We ran DFT-HSE06 on Sn2Si3C4Ge (space group Imm2, orthorhombic) and found that its D(E) averaged from about 0.2 eV below to about 0.2 eV above EF is 0.184 states/eV per atom.
When a (110)-oriented surface of Fe2NbTi3 (space group P4/mmm, tetragonal) (d_slab = 8.3 Å) is calculated with DFT (LDA), the D(E) averaged from about 0.2 eV below to about 0.2 eV above EF is 0.924 states/eV per atom.
When a (100)-oriented surface of Ga3PtSr (space group Cmcm, orthorhombic) (d_slab = 9.4 Å) is calculated with DFT-PBEsol (remark: doubtful), the D(E) averaged from about 0.2 eV below to about 0.2 eV above EF is 0.403 states/eV per atom.
When Hf2GeN (space group P63/mmc, hexagonal) is calculated with DFT-HSE06, the D(E) averaged from about 0.2 eV below to about 0.2 eV above EF is 0.286 states/eV per atom.
We ran DFT (LDA) on a (10-10)-oriented surface of AlZrMg (space group P-62m, hexagonal) (d_slab = 13.6 Å) and found that its D(E) averaged from about 0.2 eV below to about 0.2 eV above EF is 0.834 states/eV per atom.
When a (110)-oriented surface of Ru2Lu3Ge3 (space group Cmcm, orthorhombic) (d_slab = 7.8 Å) is calculated with r2SCAN+SOC, the D(E) averaged from about 0.2 eV below to about 0.2 eV above EF is 0.576 states/eV per atom.
When the (110) surface of MgPt8 (space group I4/mmm) (17.6 Å film) is calculated with DFT-PBEsol, the D(E) averaged from about 0.2 eV below to about 0.2 eV above EF is 1.063 states/eV per atom.
We ran DFT-PBEsol on a (100)-cut slab of CuAgBaSb2 (~7 Å thick, indexed on the ordered crystal's axes, outermost Cu replaced by Au) and found that its D(E) averaged from about 0.2 eV below to about 0.2 eV above EF is 0.378 states/eV per atom.